* amorphous SiO2 with 4.1 OH per nm², reaction C5H13O3Si* + H* → C5H14O3Si at a full inhibitor layer of trimethoxy(propyl)silane (bound by Si(nPr)(OMe)3 + H* → SiC5H13O2* + CH4O; 2.8 per nm²), 1.45 nm² cell: transition-state theory on rev-vdW-DF2//r²SCAN+rVV10 (remark: r2SCAN+rVV10 missed its lab check on layers' densities and losses; a higher saddle may lie on the way; one patch of a glass that a learned potential made; the loss may only thin the layer; the slab has a lower form; with estimated vibrations) log10(r_net / s⁻¹) per site at 150 °C, competing reactions neglected -26.2, log10(r_net / s⁻¹) per site at 250 °C, competing reactions neglected -18.8, log10(r_net / s⁻¹) per site at 350 °C, competing reactions neglected -13.7, log10(r_net / s⁻¹) per site at 450 °C, competing reactions neglected -10.1
* amorphous Si3N4 film surface with NH2 and NH site densities of 4.3 and 4.3 nm⁻², respectively, reaction Ru(tmm)(CO)3 → Ru(tmm)(CO)2* + CO (Ru(tmm)(CO)3 = tricarbonyl(trimethylenemethane)ruthenium) at a full inhibitor layer of benzotriazole (bound by benzotriazole + NH2* → C6H4N3* + NH3; 3.4 per nm²), in-plane cell area 1.16 nm², pressure of the gas 10 Pa: transition-state theory on r²SCAN+rVV10 (remark: not checked against measurements; from a constrained structure, not a true saddle; its edge-sharing tetrahedra may be unusually reactive; one patch of a glass that a learned potential made; the final products' energy is unknown; the slab has a lower form; with estimated vibrations) log10(r_net / s⁻¹) per site at 150 °C, competing reactions neglected -36.7, log10(r_net / s⁻¹) per site at 250 °C, competing reactions neglected -29.7, log10(r_net / s⁻¹) per site at 350 °C, competing reactions neglected -24.9
* bare Ru(0001), reaction [C6H15O3Si]* + Hf(NMe2)4 → NMe2* + [C6H15O3Si]Hf(NMe2)3* (Hf(NMe2)4 = tetrakis(dimethylamido)hafnium) at a full inhibitor layer of trimethoxy(propyl)silane (bound by Si(nPr)(OMe)3 → SiC6H15O3* + ½ H2; 1.9 per nm²), 1.57 nm² cell, gas at 10 Pa: transition-state theory on optB88-vdW//r²SCAN+rVV10 (remark: not checked against measurements; an unconfirmed saddle; the product can fall back, so it assumes a further step that takes 1 s; with estimated vibrations) log10(r_net / s⁻¹) per site at 150 °C, competing reactions neglected -18.7, log10(r_net / s⁻¹) per site at 250 °C, competing reactions neglected -18.5, log10(r_net / s⁻¹) per site at 350 °C, competing reactions neglected -18.7
* clean W(110) surface, reaction [O]* + MoCl5 → Cl* + [O]MoCl4* at a full inhibitor layer of CF3COOH (bound by CF3COOH → C2OF3* + O* + ½ H2; 3.4 per nm²), in-plane cell area 1.48 nm², pressure of the gas 10 Pa: transition-state theory on r²SCAN+rVV10 (remark: not checked against measurements; other bonds change too; the product can fall back, so it assumes a further step that takes 1 s; with estimated vibrations) log10(r_net / s⁻¹) per site at 250 °C, competing reactions neglected 4.1, log10(r_net / s⁻¹) per site at 400 °C, competing reactions neglected 1.7, log10(r_net / s⁻¹) per site at 550 °C, competing reactions neglected -1.1